Computed values

formula & symmetry & method & calculated band gap with SOC [eV] \\
\hline
IrRuB2 & P-6m2 & r2SCAN meta-GGA & 0.00 \\